Calculated properties

| Compound | Symmetry | System | Method | Remark | Result | measured |
|---|---|---|---|---|---|---|
| tetragonal TaPt | P4/nmm | (110)-oriented surface, 11.8 Å film | HSE12s | - | computed bandgap 0.00 eV | bulk TaPt (phase not stated): band gap 0 eV (a metal, no gap) |
| MnNb2S6 | - | neutral V_S defect (site 1 of 3) in a sheet, 27-atom cell | HSE06 | not the ground state | total spin magnetic moment of the cell 9.003 μB; largest on-site spin moment 3.830 μB | - |
| tetragonal CrNi14Ga | P4/mmm | - | r2SCAN | - | a 4.958 Å; lattice parameter c 7.031 Å | - |
| monoclinic MgAl6HfN8 | C2/m | - | r2SCAN | - | computed largest energy gap near the Fermi level 1.735 eV; computed HOMO-LUMO gap 1.735 eV | - |
| trigonal Ag2Cu | P3m1 | Zn_Ag defect (site 3 of 6), 1 in 24 | PBEsol | - | substitutional energy -0.26 eV | - |
| CaMgSc4O8 | R3m | Cd substituting for Sc (4-fold site), 1 in 16 | SevenNet-0 (machine-learned potential) | - | substitutional energy 6.13 eV | - |
| Ba3Pd7In2 | C2/m | (100) surface, 4.7 Å film | AM05 | doubtful: it includes the strain energy of another functional's geometry | surface formation energy 0.90 J/m2 | - |
| rhombohedral Fe3Co5 | R-3m | - | r2SCAN | - | electronic density of states near the Fermi level (within about 0.4 eV) 0.664 states/eV per atom; spin polarization near the Fermi level -59.52 %; largest on-site spin moment 3.061 μB | - |
| trigonal BaPtTeO6 | P312 | - | PBEsol | - | Debye temperature derived from elastic moduli 325.9 K | - |
| TiFe2Al | Fm-3m | (110) surface, 4.1 Å film | PBEsol | doubtful | surface formation energy 2.52 J/m2 | - |
| MgCN2 | Pnma | (010) surface, 4.9 Å film | PBEsol | - | computed bandgap 3.26 eV | - |
| trigonal Hf4CN3 | P-3m1 | (10-10)-oriented surface, 13.6 Å film | rev-vdW-DF2 | - | workfunction 3.67 eV | - |
| Sr3Ni | P6322 | - | r2SCAN | - | computed bandgap 0.00 eV | - |
| tetragonal Ti3Se | I-4 | (110)-oriented surface, 14.2 Å film | HSE06 | doubtful: it includes the strain energy of another functional's geometry | surface formation energy 1.63 J/m2 | - |
| hexagonal Nb4InGaB2 | P-6m2 | Cd_In defect, 1 in 4 | PBEsol | - | electronic density of states near the Fermi level (within about 0.4 eV) 0.358 states/eV per atom | - |
| monoclinic Mg7In2Ga2 | C2/m | (100)-oriented surface, 10.3 Å film | WC | doubtful | electronic density of states near the Fermi level (within about 0.2 eV) 0.411 states/eV per atom | - |
| Pd3Ni5Ge4 | Pm | neutral Ni vacancy (next to 5 Ge, 4 Ni and 4 Pd), 24-atom cell | r2SCAN | - | electronic density of states near the Fermi level (within about 0.4 eV) 0.489 states/eV per atom | - |
| orthorhombic ZnP2 (zinc diphosphide) | Pna2_1 | (100)-oriented surface, 4.6 Å film | MACE-MPA-0 (machine-learned potential) | - | surface formation energy 0.57 J/m2 | - |
| tetragonal NpSbSe | P4/nmm | I_Se defect, 1 in 8 | LDA | - | electronic density of states near the Fermi level (within about 0.4 eV) 2.229 states/eV per atom; spin polarization near the Fermi level 89.22 %; total spin magnetic moment of the cell 30.98 μB; largest on-site spin moment 3.615 μB | - |
| ZrPd3 | I4/mmm | (100) surface, 7.9 Å film | r²SCAN+rVV10 | doubtful: it includes the strain energy of another functional's geometry | surface formation energy 2.28 J/m2 | - |
| monoclinic Tc2P3 | C2/m | (100)-oriented surface, 5.1 Å film | r²SCAN+SOC | - | electronic density of states near the Fermi level (within about 0.2 eV) 0.533 states/eV per atom | - |
| orthorhombic HfNAt | Pmmn | atomically thin sheet, 1 layer | SCAN+rVV10 | - | CBM effective mass 0.26 m₀ | - |
| Sc6Ru5Ge | Immm | (001) surface, 20.2 Å film | r²SCAN+D3(BJ)-ATM+SOC | - | computed bandgap 0.00 eV | - |
| monoclinic KFeCl4 (potassium tetrachloroferrate(III)) | P2_1/c | (001)-oriented surface, 14.6 Å film | LDA | - | magnetic moment 0.83 Bohr magnetons per atom | - |